{"formula": "layered hexagonal MgMoN2", "case": "Cu-for-Mo substitution (CuMo), substituted fraction x = 1/8", "xc": "r2SCAN+D3(BJ)-ATM", "remark": "doubtful: the moment doesn't fit the electron count, so bands are partly filled on this k-mesh", "net spin moment of the cell [μB]": 2.125, "largest spin moment on one atom [μB]": 0.376}
{"formula": "CaAuBiSe3", "sg": "No. 11", "xc": "HLE17", "calculated band gap [eV]": 0.63}
{"formula": "HfAgGe2", "sg": "P4/nmm", "xc": "DFT (r2SCAN)", "density of states within about 0.4 eV of the Fermi level [states/eV per atom]": 0.379}
{"formula": "In2Ga2AlP4Sb", "sg": "Pm", "xc": "DFT-PBEsol", "formation energy [eV per atom]": -0.24}
{"formula": "Ca2IrCuN", "sg": "No. 123", "case": "neutral interstitial B atom (B_i), 30-atom cell, chemical potentials of the pure elements", "xc": "DFT (r2SCAN)", "formation energy [eV]": 0.68}
{"formula": "YAu2Al2", "sg": "No. 139", "xc": "hybrid DFT (HSE06)", "remark": "doubtful: it includes the strain energy of another functional's geometry", "formation energy [eV per atom]": -0.76}
{"formula": "PbCuF4", "sg": "C2/m", "case": "(010) surface, 8.6 Å film", "xc": "LDA+U", "magnetic moment [μB per atom]": 0.17}
{"formula": "VWMoRu", "sg": "No. 216", "case": "(110)-oriented surface, slab thickness = 6.5 Å", "xc": "DFT (r2SCAN)", "mean distance to the nearest neighbour [Å]": 2.590, "distance between the film's outermost nuclei [Å]": 4.245, "shortest distance between two atoms [Å]": 2.569}